| Formula | Theory | d_reactant(Hf-Cl), leaving ligand [Å] | Total Mayer-Wiberg bond order to the leaving ligand | k_rel (relaxed force constant) of the bond undergoing dissociation [N/m] | q_Bader(LG), reactant (LG = leaving group) [e] | non-ZPE-corrected dissociation energy to fragments in their unrelaxed geometries [kJ/mol] |
|---|---|---|---|---|---|---|
| gas-phase reaction HfCl(NH2)3 → Hf(NH2)3 + Cl | PBE0-D3(BJ) | 2.369 | 0.90 | 210 | -0.70 | 552 |
| gas-phase reaction HfCl3(OH) → HfCl2(OH) + Cl | PBE0-D3(BJ) | 2.321 | 1.02 | 248 | -0.63 | 534 |